Simulation summary

crystal	space group	system	theory	relaxed interlayer spacing d_1,2 (layers numbered from the top) [Å]	relaxed interlayer spacing d_2,3 (layers numbered from the top) [Å]	relaxed interlayer spacing d_3,4 (layers numbered from the top) [Å]
trigonal Al₃Pt₂	P3̄m1, trigonal	suspended (101̄0)-oriented film, 2.99 nm in thickness,, 25-atomic-layer slab with two Al-terminated surfaces	r²SCAN	1.197	1.208	1.161
orthorhombic zirconium disilicide	Cmcm, orthorhombic	suspended (010)-oriented film, 4.71 nm in thickness,, 31-atomic-layer slab, Si-terminated on both sides, unrelaxed spacing of 2.14 Å to the subsurface Zr layer	r²SCAN	2.234	0.658	1.586